{"compound": "Ba2Zn4Al2SiGe", "space_group": "Amm2", "system": "-1.5% uniaxial strain along [001]", "method": "PET-MAD-S 1.6 (machine-learned potential)", "minimum optical phonon frequency ω_min at the Γ point (imaginary modes negative) [1/cm]": 38.19}
{"compound": "RbPtO₆I", "space_group": "P312", "method": "MACE-MPA-0 (machine-learned potential)", "minimum optical phonon frequency ω_min at the Γ point (imaginary modes negative) [1/cm]": 59.80}